Simulation summary

Formula & Case & Method & Remark & Result \\
\hline
H$_{2}$ adsorbed at 5.7 SiCl nm⁻² precoverage on the Ni-terminated δ-Ni$_{2}$Si(100) surface (axes b<a<c) & supercell area of 1.05 nm² & r2SCAN+rVV10//rev-vdW-DF2 & the same calculation in rev-vdW-DF2 missed its lab check on clean surfaces & energy of adsorption (negative = exothermic) -0.42 eV; coverage-induced change in adsorption energy from the clean surface (positive if weaker) 0.31 eV \\
SiMe3(NHSiMe3) adsorbed on hydroxylated monoclinic HfO2(001), with 7.6 bridging OH per nm² & coverage 0.95 per nm², intact & rev-vdW-DF2//r2SCAN+rVV10 & not checked against measurements & adsorption energy, defined as E(adsorbate/surface) − E(surface) − E(free adsorbate) -0.85 eV \\
TaBr$_{5}$ on CH$_{3}$-covered, Si-terminated TaSi$_{2}$(10$\bar{1}$2) (CH$_{3}$ coverage 6.5 nm⁻²) & supercell area of 1.53 nm² & r2SCAN+rVV10//rev-vdW-DF2 & the same calculation in rev-vdW-DF2 missed its lab check on clean surfaces; the surface itself rearranges & energy of adsorption (negative = exothermic) -0.93 eV \\
Al(N(CH3)2)3 adsorbed on Al/Ni-terminated NiAl(110) precovered with 3.0 CH2CHCH2 per nm² & supercell area of 1.64 nm² & rev-vdW-DF2 & this method missed its lab check on clean surfaces; the layer rearranges into a higher form than its reference, and a lower one may exist & energy of adsorption (negative = exothermic) -1.78 eV; coverage-induced change in adsorption energy from the clean surface (positive if weaker) 0.78 eV \\
pyridine adsorbed on bare Ge(111), with adatoms and rest atoms (2×2) & associative (non-dissociative) adsorption at 0.60 nm⁻² & RPBE-D3//r2SCAN+rVV10 & the same calculation in r2SCAN+rVV10 missed its lab check & adsorption energy, defined as E(adsorbate/surface) − E(surface) − E(free adsorbate) -0.50 eV \\
CF3C(OH)=CHC(O)CF3 adsorbed on the bare GaAs(110) surface & associative (non-dissociative) adsorption at 0.74 nm⁻² & r2SCAN+rVV10 & this method missed its lab check & adsorption energy, defined as E(adsorbate/surface) − E(surface) − E(free adsorbate) -1.02 eV \\
SiCl3N(CH3)2 adsorbed on Ni/Si-terminated NiSi(010) (axes b < a < c) & - & rev-vdW-DF2 & this method missed its lab check & energy of adsorption (negative = exothermic) -0.67 eV; E$_{f}$ vs. CH$_{4}$(g), NH$_{3}$(g), SiH$_{4}$(g), HCl(g) and H$_{2}$(g) -1.76 eV \\
I adatom on Co-precovered, Si-terminated CoSi$_{2}$(111) (5.4 Co/nm²) & supercell area of 1.12 nm² & r2SCAN+rVV10//rev-vdW-DF2 & the same calculation in rev-vdW-DF2 missed its lab check on clean surfaces; may include the slab's own magnetism & energy of adsorption (negative = exothermic) -3.09 eV; coverage-induced change in adsorption energy from the clean surface (positive if weaker) -0.45 eV \\